Calculated properties

InAlP2 (No. 160); DFT-LDA (remark: without LO-TO splitting); top optical phonon 447 cm⁻¹
Ba4AsSe2Br (P2/m), on the lattice of Ba4AsSe2Cl; HSE06 hybrid DFT (remark: without LO-TO splitting); top optical phonon 144 cm⁻¹
Mn3V2O8 (No. 2); DFT (PBEsol) (remark: without LO-TO splitting); top optical phonon 810 cm⁻¹
In2IClBr4 (No. 1); HSE06+D3(BJ) (remark: without LO-TO splitting); top optical phonon 248 cm⁻¹
Y2GeS (No. 166); r2SCAN meta-GGA (remark: without LO-TO splitting); top optical phonon 244 cm⁻¹
LaRu2GeAs (No. 107); DFT (PBEsol) (remark: without LO-TO splitting); top optical phonon 284 cm⁻¹
NaYSeTe (No. 24), +1.6% biaxial strain in the (001) plane; r2SCAN meta-GGA (remark: without LO-TO splitting); top optical phonon 223 cm⁻¹
TiSiO4 (No. 13); PET-OMAD-S (machine-learned potential) (remark: without LO-TO splitting); top optical phonon 836 cm⁻¹
CsCaAs (P4/nmm); BEEF-vdW (remark: without LO-TO splitting); top optical phonon 202 cm⁻¹
Zn3As2O8 (No. 2); DFT (PBEsol) (remark: without LO-TO splitting); top optical phonon 828 cm⁻¹
Sn5Ge2Si3 (No. 160), at 3 GPa; r2SCAN meta-GGA (remark: without LO-TO splitting); top optical phonon 375 cm⁻¹
CaAlGa2 (No. 63); SevenNet-0 (machine-learned potential) (remark: without LO-TO splitting); top optical phonon 230 cm⁻¹
Pd2AuSn2 (P3m1), at 3 GPa; r2SCAN meta-GGA (remark: without LO-TO splitting); top optical phonon 212 cm⁻¹
BiSO3F (No. 11); SevenNet-l3i5 (machine-learned potential) (remark: without LO-TO splitting); top optical phonon 873 cm⁻¹
AgCuSn2 (No. 123); DFT (PBEsol) (remark: without LO-TO splitting); top optical phonon 122 cm⁻¹
PdInO2 (R-3m); SevenNet-0 (machine-learned potential) (remark: without LO-TO splitting); top optical phonon 623 cm⁻¹